Mg5ZnTe6 [P-31m]; GGA-PBEsol; enthalpy of mixing ΔH$_{mix}$ from the P63/mmc end members MgTe and ZnTe: 14.35 meV atom⁻¹